Simulation summary

r2SCAN meta-GGA run on HfSnC6 (P63mc) finished: magnetization M = 0.00 μ_B/atom
r2SCAN+rVV10 run on Cs2RbInBiAs (Ima2) finished: magnetization M = 0.00 μ_B/atom
r2SCAN meta-GGA run on AlTi3N2 (P63/mmc) finished: magnetization M = 0.00 μ_B/atom
DFT (PBEsol) run on rhombohedral C4 Sc1 Ta1 Ti1 W1 (R3m, #160) finished: magnetization M = 0.00 μ_B/atom
r2SCAN meta-GGA run on orthorhombic Al1 As1 Mn1 Se1 (Pmm2, #25) finished: magnetization M = 0.00 μ_B/atom
r2SCAN meta-GGA run on tetragonal O5 Ru1 Sr3 (P4/mbm, #127) (remark: the magnetic order is undecided) finished: magnetization M = 0.22 μ_B/atom
r2SCAN+D4 run on SbBrF2 (Cmc21) finished: magnetization M = 0.00 μ_B/atom
r2SCAN meta-GGA run on orthorhombic Ge1 Pa1 Ru1 (Cmcm, #63) finished: magnetization M = 0.00 μ_B/atom
r2SCAN+U run on MnCrVO6 (P42nm) (remark: the magnetic order is undecided) finished: magnetization M = 0.00 μ_B/atom
r2SCAN meta-GGA run on monoclinic Au3 Lu1 O6 (C2/m, #12) finished: magnetization M = 0.00 μ_B/atom
r2SCAN meta-GGA run on breathing pyrochlore CuInCr4S8 finished: magnetization M = 0.00 μ_B/atom
r2SCAN+rVV10 run on tetragonal Hg2 Mg1 Te4 Zn1 (I-42m, #121) finished: magnetization M = 0.00 μ_B/atom
HSE06 hybrid DFT run on orthorhombic BaGe2O5 (barium digermanate) (Pbam, #55) finished: magnetization M = 0.00 μ_B/atom
r2SCAN+U run on Gd7ScMo6O30 (R-3) (remark: the magnetic order is undecided) finished: magnetization M = 1.11 μ_B/atom
r2SCAN+rVV10 run on monoclinic O14 Rh1 Ta5 (P2/c, #13) finished: magnetization M = 0.00 μ_B/atom
HSEsol run on AlAs3Te6 (Pm) finished: magnetization M = 0.00 μ_B/atom
r2SCAN meta-GGA run on MgZn4O5 (Imm2) finished: magnetization M = 0.00 μ_B/atom
r2SCAN+U run on orthorhombic O3 Th1 V1 (Pnma, #62) finished: magnetization M = 0.00 μ_B/atom
r2SCAN meta-GGA run on orthorhombic Al4 Mo3 Na1 O27 Re4 (Pmc21, #26) finished: magnetization M = 0.00 μ_B/atom
r2SCANh run on monoclinic Bi2 O9 Ti3 (P21/m, #11) finished: magnetization M = 0.00 μ_B/atom
r2SCANh run on In2TiMoO8 (P2) finished: magnetization M = 0.00 μ_B/atom
HSE06 hybrid DFT run on LaZnGa2AlP4O (P63mc) finished: magnetization M = 0.00 μ_B/atom
r2SCAN+rVV10 run on tetragonal Sb1 Te4 Y1 (P4/nmm, #129) finished: magnetization M = 0.00 μ_B/atom
r2SCAN+rVV10 run on rock salt mercury polonide finished: magnetization M = 0.00 μ_B/atom